First-principles data

Ag1 Ni1 Pd6 (P4/mmm) / EAM (force field) / B_0: 176 GPa
Y3CuS6 (P-1) / MACE-MPA-0 (machine-learned potential) / B_0: 61 GPa